Mg2Pt5Au (Pbam), Au(Pt)× center (site 2 of 3), supercell size: 32 atoms; r2SCAN meta-GGA; density of states N(E) averaged over approximately EF ± 0.4 eV: 0.680 states/eV per atom
A15 Mo3Pt (Pm-3n); HSE06 hybrid DFT; density of states N(E) averaged over approximately EF ± 0.4 eV: 0.800 states/eV per atom
YIr3AlB (P63/mmc); HSE06 hybrid DFT; density of states N(E) averaged over approximately EF ± 0.4 eV: 0.341 states/eV per atom; arithmetic mean of the Voigt and Reuss shear moduli: 105.4 GPa; Hill Young's modulus EH: 272.6 GPa; highest Gamma-point phonon wavenumber of the calculated cell: 566.9 cm-1; Hill-averaged Poisson ratio: 0.293; longitudinal acoustic velocity (polycrystalline average): 5.285 km s⁻¹
Mg2La (P63/mmc); r2SCAN-L; density of states N(E) averaged over approximately EF ± 0.4 eV: 1.063 states/eV per atom